Simulation summary

With r2SCAN+SOC, we obtain for Ca₂La₂AlGa₃Si₄ in Cm (remark: doubtful: it includes the strain energy of another functional's geometry) an energy of mixing ΔE_mix (reference states: CaLaAl₂Si₂ and CaLaGa₂Si₂, both in space group P3̄m1) of 1.065 meV/atom.